r²SCAN+rVV10 predicts that Hg2Cd2ZnTe5 (space group I-4m2) has a lattice thermal conductivity along the a axis at 300 K from the Boltzmann transport equation with r2SCAN of 0.86 W/m-K, a lattice contribution to the thermal conductivity along b at 300 K (Boltzmann transport, r2SCAN meta-GGA) of 0.86 W/m-K, a c-axis κ_lat at 300 K from first-principles Boltzmann transport (r²SCAN) of 0.52 W/m-K, a thermal-conductivity-weighted median phonon mean free path at 300 K from r2SCAN BTE calculations of 7.6 nm, an isotropic average of the lattice thermal conductivity tensor at 300 K without isotopic disorder (phonon Boltzmann equation, r2SCAN meta-GGA) of 0.76 W/m-K and a Γ_4ph/Γ_total of heat-carrying phonons at 300 K (r2SCAN, BTE) of 37.9 %.

r²SCAN+rVV10 gives Y2TeS2 (space group Immm) a lattice thermal conductivity along the a axis at 300 K from the Boltzmann transport equation with r2SCAN of 5.40 W/m-K, a lattice contribution to the thermal conductivity along b at 300 K (Boltzmann transport, r2SCAN meta-GGA) of 5.72 W/m-K, a c-axis κ_lat at 300 K from first-principles Boltzmann transport (r²SCAN) of 3.62 W/m-K, a thermal-conductivity-weighted median phonon mean free path at 300 K from r2SCAN BTE calculations of 22.9 nm, an isotropic average of the lattice thermal conductivity tensor at 300 K without isotopic disorder (phonon Boltzmann equation, r2SCAN meta-GGA) of 4.97 W/m-K and a Γ_4ph/Γ_total of heat-carrying phonons at 300 K (r2SCAN, BTE) of 23.9 %.

r2SCAN predicts that BaCaSi (space group Pnma) has a lattice thermal conductivity along the a axis at 300 K from the Boltzmann transport equation with r2SCAN of 1.82 W/m-K, a lattice contribution to the thermal conductivity along b at 300 K (Boltzmann transport, r2SCAN meta-GGA) of 2.28 W/m-K, a c-axis κ_lat at 300 K from first-principles Boltzmann transport (r²SCAN) of 1.94 W/m-K, a thermal-conductivity-weighted median phonon mean free path at 300 K from r2SCAN BTE calculations of 43.2 nm, an isotropic average of the lattice thermal conductivity tensor at 300 K without isotopic disorder (phonon Boltzmann equation, r2SCAN meta-GGA) of 2.03 W/m-K and a Γ_4ph/Γ_total of heat-carrying phonons at 300 K (r2SCAN, BTE) of 8.8 %.

r2SCAN gives NaSbTeO₆ (space group P-31c) a lattice thermal conductivity along the a axis at 300 K from the Boltzmann transport equation with r2SCAN of 18.02 W/m-K, a lattice contribution to the thermal conductivity along b at 300 K (Boltzmann transport, r2SCAN meta-GGA) of 18.02 W/m-K, a c-axis κ_lat at 300 K from first-principles Boltzmann transport (r²SCAN) of 1.78 W/m-K, a thermal-conductivity-weighted median phonon mean free path at 300 K from r2SCAN BTE calculations of 55.3 nm, an isotropic average of the lattice thermal conductivity tensor at 300 K without isotopic disorder (phonon Boltzmann equation, r2SCAN meta-GGA) of 12.80 W/m-K and a Γ_4ph/Γ_total of heat-carrying phonons at 300 K (r2SCAN, BTE) of 10.9 %.